compound; symmetry; case; functional; r_min(Cr–Te), charge state q = 0 [Å]; displacement of Cr from the lattice site in charge state 0 [Å]; r_min(Cr–Te), charge state q = -1 [Å]; displacement of Cr from the lattice site in charge state -1 [Å]
BiSbTe3; P2/m, #10; Cr atom occupying a Sb lattice site, an ordered alloy; r²SCAN+rVV10; 2.80; 0.24; 2.84; 0.18